Calculated properties

DFT (r2SCAN) gives aluminum interstitial in amorphous Ta50Si20N30 (relaxed from the largest voids, mean over sites) (remark: this method missed its lab check; a learned potential made the glass; other atoms move most in some hops; single hops understate the barrier to diffusion) a migration barrier of the lowest-energy single hop, relative to its starting site of 1.63 eV and a saddle-point energy of the lowest-barrier hop relative to bulk Al of 2.20 eV.
LDA on r2SCAN+rVV10 geometries gives the 2-cation-layer free-standing R3 HfO2(111) slab (indexed on a 5.1 × 5.1 × 5.1 Å cell, bare, faces named by its polarization as cut) (remark: not checked against measurements) a polymorph energy of the bulk from which the slab was cut, measured from the monoclinic (P21/c) bulk of 182.9 meV per cation.
HSE06//r2SCAN+rVV10 gives initially clean InP(110) after adsorption of 2.7 F atoms per nm² (1.47 nm² cell) (remark: a rebuilt layer, which a real surface needn't reach; r2SCAN+rVV10 missed its lab check on level shifts) a vacuum level offset between the modified and unmodified surfaces (modified minus unmodified), referenced to the bulk-like region of the slab of 0.01 eV.
r2SCAN+rVV10 gives Hf(NMe2)4 adsorbed on bare Ta(110) (coverage 0.81 per nm², intact) a substrate deformation energy E_def,sub of 0.75 eV, a distortion energy of the adsorbate, E_dist,ads of 1.64 eV, an adsorbate-surface interaction energy E_int at the adsorbed geometry of -5.89 eV and a nonlocal vdW term of the adsorption energy of -1.25 eV.
PBE0-D3(BJ)/SMD//B3LYP-D4 with no outer waters gives the aqueous equilibrium [Mo(OH)4(H2O)2] + HF ⇌ [MoF(OH)3(H2O)2] + H2O (remark: not checked against measurements, and ωB97M-V/SMD's mean absolute error on binding constants is 8.1 log units) a log10(Keq) at T = 25 °C of 8.3.
HSE06 on r2SCAN geometries gives molybdenum interstitial in amorphous Ta2O5 (charge +1, Fermi level at mid-gap, mean over cells' lowest sites) (remark: not checked against measurements; a learned potential made the glass) an E_sol (ref. free Mo atom) of -4.23 eV.
ωB97M-V//ωB97X-D3(BJ) predicts that dissociative ionization of gaseous HfHF into HfH + F⁺ + 2 e⁻ by electron impact (remark: not checked against measurements; spin-contaminated) has a thermodynamic energy threshold E_thr at 0 K of 24.18 eV.
optB88-vdW//rev-vdW-DF2 gives SiFI3* → SiI3* + F* on the Si-terminated TaSi2(10-12) surface (remark: not checked against measurements) a reaction energy at infinite separation of the adsorbed species of -0.82 eV.
DFT-LDA predicts that polar orthorhombic (Pca21) HfO2 with Pb on 6.25% of the cation sites and compensating vacancies on 3.12% of the O sites (stress-free, one quasi-random Hf30Pb2O62 cell, single domain, axis 1 the long one and 3 along the polarization as counted from fluorite) (remark: not checked against measurements) has an elastic tensor component C44 of 89 GPa, an elastic tensor component C55 of 91 GPa and an elastic tensor component C66 of 117 GPa.
transition-state theory on CCSD(T)//PBE0-D3(BJ) gives the gas-phase reaction Ga(OEt)3 + NH3 → Ga(NH2)(OEt)2 + EtOH (remark: not checked against measurements; the saddle lies below the separated products; the reactants first form a complex; the barrier from the reactants' complex may be much higher) a common logarithm of the pseudo-unimolecular rate constant in s⁻¹ at 200 °C with the co-reactant at 100 Pa of 4.6, a common logarithm of the pseudo-unimolecular rate constant in s⁻¹ at 300 °C with the co-reactant at 100 Pa of 4.2 and a common logarithm of the pseudo-unimolecular rate constant in s⁻¹ at 400 °C with the co-reactant at 100 Pa of 4.0.
optB88-vdW//rev-vdW-DF2 gives CH3CH2CH3* dissociation into CH3CH2CH2* and H* on the Si-terminated C49-TiSi2(021) surface (a < c < b) (remark: the same calculation in rev-vdW-DF2 missed its lab check) a barrier height from the adsorbed reactant to the transition state of 1.62 eV and a saddle-point energy with respect to the gaseous reactant of 1.27 eV.
r2SCAN with HSE06 band edges gives Cu on C's site in 4H-SiC (P63mc) (on the 2a site with 4 Si neighbours at a mean 1.89 Å, with the pure elements as reservoirs) (remark: not checked against measurements) an energy of defect formation with the Fermi level at the gap centre of 6.30 eV and a defect charge state q (EF at midgap) of 1 e.
HSE06 ΔSCF on r2SCAN+rVV10 geometries gives a C atom (bonded to H, N and C; one of 2 alike) of intact adsorbed pyridine on amorphous InGaZnO4 with a surface OH density of 6.9 nm⁻² (coverage 0.86 per nm²) (remark: its lab check passed, but had no case like this; one small patch, and a learned potential made the glass; the surface is metastable, as it has a lower form; a bond of the surface opens) a C 1s BE (vs. E_vac of the adsorbate-free surface, one-point calibration to experiment) of 291.11 eV.
hybrid DFT (HSE06) gives the phosphorus–vacancy complex (P_Si–V_O) in alpha-quartz SiO2 (P3221, trigonal) (net spin 0 μB at charge +1 and 1 μB at charge 0, in a metastable form at charge 0) (remark: such barriers missed their lab check, and real ones can be far lower) an Eb,p (classical, CC diagram, q = 0 before capture) of 2.46 eV.
DFT (r2SCAN) predicts that a regular Si-N bond near the interface of nitrided SiO2 on 4H-SiC(11-20) (0.8 Å into the 4H-SiC from interface 1, total charge 0, reaction: among the atoms of Si-N + H2O, a step that breaks Si-O and O-H and forms Si-O, Si-O and N-H) (remark: one path at one site in one model; not checked against measurements) has a reaction energy (negative = exothermic) of 0.59 eV.
transition-state theory on r2SCAN+rVV10 predicts that the reaction [C2H5S]* + Hf(NMe2)4 → NMe2* + [C2H5S]Hf(NMe2)3 (Hf(NMe2)4 = tetrakis(dimethylamido)hafnium) at a full inhibitor layer of diethyl sulfide (bound by Et2S → C2H5S* + C2H5*; 2.7 per nm²) on bare W(110) (1.48 nm² cell, gas at 10 Pa) (remark: not checked against measurements; from a constrained structure, not a true saddle; the constraint may raise the top; with estimated vibrations) has a log10 of the frequency factor for reaction of the adsorbed molecule in s⁻¹ at 250 °C of 8.5 and a log10 of the rate constant from the adsorbed state in s⁻¹ at 250 °C of -11.8.
harmonic transition-state theory on r2SCAN+rVV10//rev-vdW-DF2 predicts that Ir(C2H5)(CO)3* dissociation into Ir(CO)3* and C2H5* on Ir(111) (remark: the same calculation in rev-vdW-DF2 missed its lab check on barriers; the barrier may be far too high, as the path may not begin at the reactant's lowest pose) has a log10 of the backward rate constant in site⁻¹ s⁻¹ at 300 °C and unit coverages of 0.5.
r2SCAN-D4//ωB97X-D3(BJ) gives the pre-reaction adduct in the vapor-phase ligand substitution NbCl5 + SiH3N(CH3)2 → Nb(N(CH3)2)Cl4 + SiH3Cl (singlet) (remark: not checked against measurements) an enthalpy relative to the separated reactants at 298 K of -66.0 kJ/mol.
optB88-vdW//rev-vdW-DF2 gives the reaction Ru(C2H5)Cp(CO)2(g) + 5/2 N2H4(g) → Ru(s) + C2H4(g) + 5 HCN(g) + 2 CO(g) + 11/2 H2(g) (remark: this method missed its lab check, putting depositions too far uphill) an electronic energy change of the reaction, ΔE of 7.41 eV, a ΔG_rxn (200 °C, each gas at 1 bar) of -1.09 eV, a ΔG_rxn (300 °C, each gas at 1 bar) of -2.51 eV and a ΔG_rxn (400 °C, each gas at 1 bar) of -3.94 eV.
RPBE//rev-vdW-DF2 gives Ta(CH3OH)(CH3O)N on N-terminated ε-TaN(10-11) (remark: the same calculation in rev-vdW-DF2 missed its lab check) a formation energy (reference states: Ta(s), CH4(g), H2O(g), NH3(g), H2(g)) of 0.08 eV.
scalar-relativistic LDA gives an isolated neutral As–Hg atom pair (lowest electronic state found, spin-unrestricted) (remark: unlike r2SCAN's) a number of spin-up minus spin-down electrons with the atoms 0.35 Å apart of 3 and a number of spin-up minus spin-down electrons with the atoms 2.2 Å apart of 1.
PBE0-D3(BJ)/SMD//B3LYP-D4 predicts that the aqueous cleavage of the Si-O bond of Si((CH2)3NH2)(OH)2-OSiH3 (a cluster model of a low-k film or a silane's monolayer) by HF with H3O⁺ (3 further explicit waters, etchant at 1 mol/L, its parts already together, associative path) (remark: this method missed its lab check) has a ΔG‡ at 25 °C (maximum rise in G from the reactants or any prior minimum) of 47.9 kJ/mol and a base-10 logarithm of the per-bond Eyring rate in s⁻¹ at 25 °C and a pre-associated etchant concentration of 1 mol L⁻¹ of 4.4.
transition-state theory on optB88-vdW//r2SCAN+rVV10 (no better than guessing on published processes) gives the initial uptake of RuO4 after the inhibitor (dimethylamino)trimethylsilane (100 Pa; a layer with a one-molecule gap in each cell wherever it stays) on bare Ru(0001) vs. a-SiO2 (4.1 OH/nm²) (precursor at 10 Pa) (remark: r2SCAN+rVV10 missed its lab check on sticking probabilities; first steps on ideal surfaces, not a film's selectivity; one patch of a glass that a learned potential made; the slab has a lower form; this approach missed its lab check on selectivity; uptake on Ru(0001) may be too high; uptake on SiO2 may be too high) a log10 of the Ru(0001)/SiO2 uptake rate ratio at 150 °C of 13.6 and a log10 of the Ru(0001)/SiO2 uptake rate ratio at 250 °C of 12.1.
optB88-vdW//rev-vdW-DF2 predicts that PF3 on Si-terminated tetragonal MoSi2(112) (remark: the same calculation in rev-vdW-DF2 missed its lab check) has a binding energy to the surface (negative if bound) of -0.38 eV and an energy of formation from HF(g), PH3(g) and H2(g) of -1.92 eV.